Calculated properties

Formula  System  Theory  Mean bond length ⟨d(Ag–N)⟩ [Å]  Shortest intermolecular nitrogen–hydrogen contact distance [Å]  Shortest intermolecular carbon–hydrogen contact distance [Å]  Shortest intermolecular fluorine–nitrogen contact distance [Å]  Minimum intermolecular Ag–Ag distance [Å]
solid Ag3(C8H10F3N2)3 (C8H10F3N2 has SMILES CC(C)(C)c1cc(C(F)(F)F)[n-]n1)  type: molecular crystal, space group: P21/c, Z (primitive): 4, model: ordered (actual crystal disordered)  rev-vdW-DF2  2.080  2.54  2.66  2.93  3.29